Simulation summary

hydrogenated amorphous silicon carbonitride (SiCN:H) with 21% H (modelled as Si46N32C26H28), reaction Si-H + H2 → Si-H + H2 of one molecule with one Si-H bond, at one 1.47 Å bond picked for a low transition state, with the attacked Si bonded to 1 H, 2 N and 1 C, and the leaving H to 1 Si | r²SCAN+rVV10 (remark: barely checked against measurements; the glass is a bond-switching model; this glass's gap and easiest reactions may be those of defects; probably about 0.2 eV too low, to judge by coupled cluster on molecules; the highest of 2 saddles; the H passes by way of another atom) | ETS (vs. free gas + empty glass): 2.20 eV | reaction barrier measured from the molecule's most stable state beside the bond: 1.33 eV
amorphous 10:1:1 indium-gallium-zinc oxide, Zn atom (bonded to 4 O; to 5 O without the defect; 2.50 Å from the defect) at an O vacancy (charge +2; the missing O was bonded to 2 In and 2 Zn; nearest metals Zn at 2.2 Å, In at 2.3 Å, In at 2.5 Å, Zn at 2.5 Å and In at 3.4 Å) | HSE06 on r²SCAN geometries (remark: such values missed their lab check; a learned potential made the glass) | ⁶⁷Zn quadrupolar coupling constant C_Q: 50.0 MHz
pentatitanium trisilicide (P63/mcm), Mn5Si3-type phase, stretched in the [10-10] direction under uniaxial stress conditions | r2SCAN | transverse strain perpendicular to the loading direction and to [-12-10] at 1% tensile strain: -0.1 % | transverse strain perpendicular to the loading direction and to [-12-10] at 2.5% tensile strain: -0.3 % | transverse strain perpendicular to the loading direction and to [-12-10] at 5% tensile strain: -0.5 % | transverse strain perpendicular to the loading direction and to [-12-10] at 7.5% tensile strain: -0.8 % | transverse strain perpendicular to the loading direction and to [-12-10] at 10% tensile strain: -1.0 % | transverse strain perpendicular to the loading direction and to [-12-10] at 12.5% tensile strain: -1.3 %
a single Ta adatom at an A step (with a square microfacet) of Rh(111) | transition-state theory on RPBE with PBEsol's prefactor (remark: the same calculation in r2SCAN+rVV10 missed its lab check on barriers; the adatom is metastable, as it's lower once it enters or rearranges the surface) | downhill hop rate across the step edge, per path, 25 °C: 7.9e-09 s⁻¹ | downhill hop rate across the step edge, per path, 100 °C: 0.00010 s⁻¹ | downhill hop rate across the step edge, per path, 250 °C: 4.9 s⁻¹ | downhill hop rate across the step edge, per path, 400 °C: 1900 s⁻¹
alpha-aluminium oxide (R-3c), point defect Si_Al, M_tot = 1 μ_B at q = 0, M_tot = 0 μ_B at q = -1, metastable state at q = 0 | HISS (remark: it has rearranged away from the named sites; one charge is never the lowest (negative U)) | generalized coordinate change ΔQ, charge states 0/-1: 1.94 amu^½ Å | maximum atomic displacement between charge states 0 and -1: 0.18 Å
baddeleyite-type hafnium dioxide, (Zr_Hf–Cu_i) defect complex, lowest formation energy configuration for each q | HSE06 (remark: the supercell may bias an open shell's anisotropy; not checked against measurements) | strain derivative of the defect formation energy, dE_f/dε, for biaxial tension in the (001) plane, q = +2, EF at the VBM: -118 meV/% | formation energy strain slope, uniaxial tension ∥ [100], q = +2, EF − E_VBM = 0: -33 meV/%
amorphous phase of GeSe, reaction Ge-Se + NH3 → Ge-NH2 + H-Se of one molecule with one Ge-Se bond, at the bond with the lowest TS energy found | PBE0-D3(BJ) on r²SCAN+rVV10 geometries (remark: barely checked against measurements; a learned potential made the glass; probably about 0.2 eV too low, to judge by coupled cluster on molecules) | reaction barrier measured from the molecule's most stable state beside the bond: 1.56 eV
Q³ α-cristobalite SiO2(101) surface (4.9 SiOH nm⁻²), band of the antisymmetric Si-H stretch of SiH2 bonded to Cl and O (one mode per cell) at the reacting site after the step O-SiMe3* + SiH2Cl2 → O-SiH2Cl* + SiMe3Cl (earlier: SiMe3(NMe2) binds at O-H and loses NMe2 as HNMe2), 1.6 nm² surface cell | r²SCAN+rVV10 (remark: not checked against measurements; the product may have lower forms) | infrared band strength per cell for out-of-plane polarisation: 1.4 km/mol